{"formula": "Cu₂O(100) (native Cu oxide model, 5.6 bridging OH/nm²) vs. a-SiO₂ (4.1 OH/nm²)", "case": "initial uptake of Hf(NO3)4 with no inhibitor, partial pressure of the precursor: 10 Pa", "xc": "transition-state theory on optB88-vdW//r2SCAN+rVV10 (no better than guessing on published processes)", "remark": "r2SCAN+rVV10 missed its lab check on sticking probabilities; first steps on ideal surfaces, not a film's selectivity; one patch of a glass that a learned potential made; the slab has a lower form; this approach missed its lab check on selectivity", "log₁₀(r(oxidised Cu)/r(SiO₂)), T = 250 °C": 2.4, "log₁₀(r(oxidised Cu)/r(SiO₂)), T = 350 °C": 3.0}